Calculated properties

When an antiparallel bilayer of GaSe-type AlS on HfS2 in AbC AccA stacking (sites lettered from the bottom, anions in capitals, strained to a common lattice) is calculated with LDA (remark: not checked against measurements), the VB edge position relative to E_vac on the upper side is -6.261 eV and the E_CBM w.r.t. the vacuum above the top surface is -5.423 eV.
We ran HSE06+D3(BJ) on an O vacancy with added 2 F near the interface of amorphous Al2O3 on monolayer WSe2 (1.7 Å into the amorphous Al2O3 from interface 1) (remark: one site in one model; shallow levels aren't counted) and found that its q (stable for all EF in the 1L-WSe2 gap) is 0.00 e.